When the reaction P-O + H2O → P-OH + H-O of one molecule with one P-O bond in BPSG dielectric containing three boron and two phosphorus atoms per 14 silicon atoms (represented by Si$_{28}$B$_{6}$P$_{4}$O$_{75}$) (at a single typical bond 1.57 Å long, where the attacked phosphorus has 4 P–O bonds and the leaving oxygen has 1 O–P and 1 O–Si bonds 127° apart) is calculated with r2SCAN+rVV10 (remark: the glass is a bond-switching model; other bonds change too; the highest of 3 saddles; the H passes by way of another atom; rough, as the saddle's unstable mode wasn't resolved; a higher saddle may lie on the way), the transition-state ΔZPE with respect to the free molecule and the bare glass is 0.09 eV.
When the reaction SiH3CH3(g) → SiH2CH3* + H* (dissociative adsorption) at two neighbouring atoms of a step's edge (bare Si and bare Si) on otherwise H-covered 4H-SiC(000-1) with bilayer steps (2.62 nm² cell) is calculated with r2SCAN+rVV10 (remark: a structure isn't fully relaxed; its electronic state is in doubt), the difference in zero-point energy between the transition state and the separated reactants is -0.01 eV, the ZPE(adsorbed state before reaction) − ZPE(separated reactants) is 0.02 eV and the ZPE contribution to the overall reaction energy, from the separated reactants to the product is 0.09 eV.